DFT results

diamond-cubic Ge, oxygen–gallium defect pair (O_i–Ga_Ge), experimental cell, Q = -1, pseudo-Cs symmetry (strictly C1) / RPBE / O–Ge separation averaged over 2 neighbours of the defect's oxygen atom (64-site supercell, single-k-point sampling) 1.809 angstrom